Computed values

r2SCAN run on Ta2NbRh (Fm-3m), (110) surface finished: work function φ = 4.5 eV
r2SCAN run on CdZnO2 (Pna21) finished: K_0 = 127 GPa
r2SCAN run on Mn2AgLaBa3O9 (P321) finished: volume = 14 Å^3/atom
r2SCAN+rVV10 run on In2AuAgS4 (I-42m) finished: formation enthalpy = -0.4 eV atom⁻¹
Boltzmann equation in PET-MAD, on a structure that the potential relaxed and DFT didn't run on CuBaAgSiTe4 (I-4), temperature: 300 finished: MLIP-BTE average phonon linewidth normalized by frequency at 300 K = 8.13 %
r2SCAN run on PtOsZr2Sb2(001) surface (P-4m2) finished: specific surface energy = 1.7 J/m2
HSE06 run on CuBiTe2 (P-3m1) finished: formation enthalpy = -0.2 eV atom⁻¹ [experimental value: CuBiTe2 (phase not stated): formation enthalpy = -61.3 kJ/mol (298 K, EMF)]
phonons alone in r2SCAN, at 300 K run on Zr3GeC (Cmcm), spin-orbit: if heavy finished: phonon contribution to the electrical resistivity at 300 K at the r2SCAN level, with any spin-orbit coupling (SOC) correction included = 31.07 μΩ-cm, electron MFP at 300 K (r²SCAN, incl. SOC correction if any) = 5.1 nm